* Nb4ZrC4 [I4/m]: r²SCAN-L near-Fermi-level density of states (DOS, window half-width ≈ 0.2 eV) 0.469 states/eV per atom